First-principles data

| formula | symmetry | case | functional | remark | result |
|---|---|---|---|---|---|
| Pb2TiSiO6 | P4/mmm | - | GGA-PBEsol | doubtful | electron effective mass m* 0.60 m₀ |
| HfSe3Zn | No. 148 | at p = 6 GPa | PET-OMat-S (machine-learned potential) | - | atomic volume 21.6 A^3/atom |